An O atom (bonded to 3 In; to 3 In and 1 Zn without the defect; 2.33 Å from the defect) at an O vacancy (charge +2; the missing O was bonded to 4 In; nearest metals In at 2.0 Å, In at 2.3 Å, In at 2.3 Å, In at 2.4 Å and Ga at 3.8 Å) in amorphous oxide with a metal composition of In:Ga:Zn = 2:3:1 was studied in DFT-r2SCAN (remark: such values missed their lab check; a learned potential made the glass; includes a lasting rearrangement of the glass), where its NQCC C_Q for ¹⁷O equals 4.98 MHz and its η (EFG) equals 0.32.
An O atom (of a hydroxyl; neighbours Zn at 2.10 Å (which has 5 O), In at 2.16 Å (6 O), In at 2.23 Å (5 O); H at 0.977 Å; 0.98 Å from the defect) at interstitial H (charge +1; as a hydroxyl; nearest metals Zn at 2.4 Å, Zn at 2.5 Å, Zn at 2.5 Å, In at 2.6 Å and In at 2.7 Å) in amorphous oxide with a metal composition of In:Ga:Zn = 5:1:3 was studied in DFT-r2SCAN (remark: such values missed their lab check; a learned potential made the glass; the structure isn't a minimum in HSE06; includes a lasting rearrangement of the glass), where its NQCC C_Q for ¹⁷O equals -6.02 MHz and its η (EFG) equals 0.29.
An O atom (bonded to 1 In and 3 Zn; 2.95 Å from the defect) at an O vacancy holding one H (charge +1; as H on metal; the missing O was bonded to 1 In and 3 Zn; nearest metals Zn at 1.8 Å, Zn at 2.0 Å, In at 2.4 Å, Zn at 2.5 Å and Zn at 3.0 Å) in amorphous InZnO_x (In/Zn = 1/3) was studied in HSE06 on r2SCAN geometries (remark: such values missed their lab check; a learned potential made the glass), where its NQCC C_Q for ¹⁷O equals -2.64 MHz.
An O atom (bonded to 2 In and 1 Ga; to 2 In, 1 Ga and 1 Zn without the defect; 3.87 Å from the defect) at interstitial H (charge +1; as a hydroxyl; nearest metals Zn at 2.6 Å, In at 2.6 Å, In at 2.7 Å, Zn at 2.9 Å and Ga at 3.2 Å) in amorphous InGaZnO4 (cooled at 270 K/ps) was studied in LAK on r2SCAN geometries (remark: such values missed their lab check; a learned potential made the glass; includes a lasting rearrangement of the glass), where its NQCC C_Q for ¹⁷O equals 3.89 MHz.
An O atom (bonded to 2 Ga and 1 Zn; 2.38 Å from the defect) at an O vacancy holding two H (charge +2; as one H on metal and a hydroxyl; the missing O was bonded to 3 Ga; nearest metals Ga at 1.8 Å, Ga at 2.0 Å, Ga at 2.2 Å, Ga at 3.1 Å and Zn at 3.6 Å) in amorphous GaZnO_x (Ga/Zn = 5/1) was studied in DFT-r2SCAN (remark: such values missed their lab check; a learned potential made the glass), where its NQCC C_Q for ¹⁷O equals 5.34 MHz and its η (EFG) equals 0.56.
An O atom (bonded to 3 In; 2.80 Å from the defect) at interstitial H (charge -1; as H on metal; nearest metals In at 1.9 Å, In at 2.0 Å, Zn at 2.5 Å, Zn at 2.8 Å and In at 3.0 Å) in amorphous In-Zn oxide (In:Zn = 2:1) was studied in DFT-r2SCAN (remark: such values missed their lab check; a learned potential made the glass; usually not the lowest form at this charge), where its NQCC C_Q for ¹⁷O equals 4.21 MHz and its η (EFG) equals 0.57.
Within DFT-r2SCAN, an O atom (bonded to 2 In and 1 Zn; 3.91 Å from the defect) at interstitial H (charge +1; as a hydroxyl; nearest metals Zn at 2.4 Å, In at 2.6 Å, In at 2.7 Å, Zn at 2.9 Å and Zn at 3.0 Å) in amorphous In-Ga-Zn oxide (In:Ga:Zn = 1:1:2) (remark: such values missed their lab check; a learned potential made the glass) is found to have a NQCC C_Q for ¹⁷O of 3.47 MHz and a η (EFG) of 0.32.
Within r2SCAN with semicore states, an O atom (bonded to 2 In and 1 Ga at 1.86 to 2.20 Å) in amorphous oxide with a metal composition of In:Ga:Zn = 3:2:1 (no defects, quench #7) (remark: such values missed their lab check; a learned potential made the glass) is found to have a NQCC C_Q for ¹⁷O of -3.40 MHz.
Within r2SCAN with semicore states, an O atom (bonded to 1 In and 3 Zn at 1.92 to 2.17 Å) in amorphous InZnO_x (In/Zn = 1/5) (no defects, quench #3) (remark: such values missed their lab check; a learned potential made the glass) is found to have a NQCC C_Q for ¹⁷O of 2.55 MHz.
Within r2SCAN with semicore states, an O atom (bonded to 2 Ga and 2 Zn at 1.88 to 2.03 Å) in amorphous GaZnO_x (Ga/Zn = 1/1) (no defects, quench #3) (remark: such values missed their lab check; a learned potential made the glass) is found to have a NQCC C_Q for ¹⁷O of 1.48 MHz.
Within LAK on r2SCAN geometries, an O atom (bonded to 3 In and 1 Zn at 1.88 to 2.19 Å) in amorphous oxide with a metal composition of In:Ga:Zn = 3:1:1 (no defects, quench #8) (remark: such values missed their lab check; a learned potential made the glass; the sign means little, as η is near 1) is found to have a NQCC C_Q for ¹⁷O of -1.37 MHz.
An O atom (bonded to 1 Ga and 2 Zn at 1.83 to 1.96 Å) (the lower in coupling of 2 such) in amorphous oxide with a metal composition of In:Ga:Zn = 1:1:4 (no defects, quench #5) was studied in LAK on r2SCAN geometries (remark: such values missed their lab check; a learned potential made the glass), where its NQCC C_Q for ¹⁷O equals 4.50 MHz.
Within r2SCAN with semicore states, an O atom (bonded to 3 Zn at 1.81 to 1.94 Å) in amorphous oxide with a metal composition of In:Ga:Zn = 2:1:3 (no defects, quench #5) (remark: such values missed their lab check; a learned potential made the glass) is found to have a NQCC C_Q for ¹⁷O of 4.85 MHz.
An O atom (bonded to 3 Ga and 1 Zn; to 2 Ga and 1 Zn without the defect; 3.84 Å from the defect) at interstitial H (charge +1; as a hydroxyl; nearest metals Ga at 2.5 Å, Ga at 2.5 Å, Zn at 2.9 Å, In at 3.0 Å and In at 3.9 Å) in amorphous oxide with a metal composition of In:Ga:Zn = 1:2:1 was studied in HSE06 on r2SCAN geometries (remark: such values missed their lab check; a learned potential made the glass), where its NQCC C_Q for ¹⁷O equals 5.70 MHz.
An O atom (bonded to 1 In and 2 Ga at 1.89 to 2.12 Å) in amorphous InGaO_x (In/Ga = 1/1) (no defects, quench #7) was studied in r2SCAN with semicore states (remark: such values missed their lab check; a learned potential made the glass), where its NQCC C_Q for ¹⁷O equals 4.76 MHz.
Within HSE06 on r2SCAN geometries, an O atom (bonded to 1 In and 2 Ga; 3.93 Å from the defect) at interstitial H (charge -1; as H on metal; nearest metals In at 1.8 Å, In at 2.0 Å, Ga at 2.7 Å, Ga at 2.9 Å and Ga at 3.0 Å) in amorphous InGaO_x (In/Ga = 1/2) (remark: such values missed their lab check; a learned potential made the glass; usually not the lowest form at this charge) is found to have a NQCC C_Q for ¹⁷O of -5.50 MHz.